{"formula": "Br-terminated Si(100)-(2×1) (one Br per dimer atom)", "case": "one impact of a neutral 25 eV Ne atom, perpendicular incidence, path 0.93 Å from Br lying 2.1 Å above the top and 0.70 Å from Si lying at the top itself, slab temperature 0 K", "xc": "PBEsol on r²SCAN geometries", "remark": "not checked against measurements; one trajectory, not a mean", "post-impact energy of the relaxed slab and all species leaving it, kinetic energy excluded, with respect to the original slab and the isolated projectile [eV]": 5.06}
{"formula": "hydroxylated monoclinic HfO₂(-111), 2.3 terminal and 2.3 bridging OH groups per square nanometre", "case": "one impact of a neutral 25 eV Ar atom, normal-incidence trajectory, lateral offset 0.89 Å from O (1.8 Å below top) and 1.97 Å from O (1.3 Å below top), T = 0 K", "xc": "RPBE on r²SCAN geometries", "remark": "not checked against measurements; one trajectory, not a mean; too near zero to tell its sign", "post-impact energy of the relaxed slab and all species leaving it, kinetic energy excluded, with respect to the original slab and the isolated projectile [eV]": 0.22}